Crystal & System & Functional & Remark & ¹⁷O NMR quadrupolar coupling parameter C_Q [MHz] & EFG asymmetry parameter η \\
\hline
low-density amorphous InGaZnO$_{4}$ (5.53 g/cm³) & O atom (bonded to 1 Ga and 2 Zn; 3.27 Å from the defect) at interstitial H (charge -1; as a hydroxyl; nearest metals Zn at 2.4 Å, Ga at 2.4 Å, Ga at 2.5 Å, Ga at 2.6 Å and In at 2.7 Å) & DFT (r2SCAN) & such values missed their lab check; a learned potential made the glass; metals trap two of the electrons, and in HSE06 such forms are almost never as stable as charge +1; includes a lasting rearrangement of the glass & 4.15 & 0.25 \\